YbBr$_2$ (ytterbium(II) bromide) (Pnnm, #58), (0 1 0) slab, 6.8 Å thick film by PBEsol -> surface energy σ 0.27 J m-2
SrMgAg intermetallic (Pnma, #62), (1 0 0) slab, 7.7 Å thick film by PBEsol -> surface energy σ 0.73 J m-2
(11$\bar{2}$0) InAlPSb surface (P3m1, #156), 8.5 Å thick film by PBEsol -> surface energy σ 0.53 J m-2
La2YIn3Te6 (C2/m), (010) surface, 6.7 Å film by PBEsol -> surface energy σ 0.58 J m-2
(1 0 0) Al$_5$PSb$_4$ surface (I$\bar{4}$, #82), 9.5 Å thick film by HSE06 (remark: doubtful: it includes the strain energy of another functional's geometry) -> surface energy σ 1.09 J m-2
CoPt$_2$ intermetallic (I4/mmm, #139), (1 1 0) slab, 3.8 Å thick film by LDA+SOC (remark: doubtful: it includes the strain energy of another functional's geometry) -> surface energy σ 2.69 J m-2
AgH3NBr (P21/m), (010) surface, 8.9 Å film by PBEsol -> surface energy σ 0.11 J m-2
Na$_4$TlI$_5$ (sodium thallium iodide) (Immm, #71), (0 1 0) slab, 13.2 Å thick film by r²SCAN+SOC (remark: doubtful: it includes the strain energy of another functional's geometry) -> surface energy σ 0.10 J m-2
PuB$_{12}$ (plutonium dodecaboride) (Fm$\bar{3}$m, #225), (0 0 1) slab, 3.7 Å thick film by PBEsol -> surface energy σ 3.98 J m-2
ZrInAl$_2$ intermetallic (I$\bar{4}$m2, #119), (1 0 0) slab, 4.0 Å thick film by PBEsol -> surface energy σ 1.63 J m-2
SrAu$_3$Si$_2$ (strontium gold silicide) (C2/m, #12), (1 0 0) slab, 14.6 Å thick film by rev-vdW-DF2 (remark: doubtful: it includes the strain energy of another functional's geometry) -> surface energy σ 1.00 J m-2
SrMgTiPt$_2$ intermetallic (I$\bar{4}$m2, #119), (1 0 0) slab, 6.4 Å thick film by r²SCAN+SOC (remark: doubtful: it includes the strain energy of another functional's geometry) -> surface energy σ 1.24 J m-2